Computed values

α-quartz SiO2(0001) with 9.7 geminal silanols per nm², C atom (in a molecule with no bond to the surface; bonded to 3 H and N; one of 2 alike) of intact adsorbed HNMe2, coverage 0.70 per nm² / PBEsol ΔSCF on r2SCAN+rVV10 geometries (remark: its lab check passed, but had no case like this) / core-level C 1s binding energy (from the vacuum level of the adsorbate-free surface, calibrated to one measured line): 292.28 eV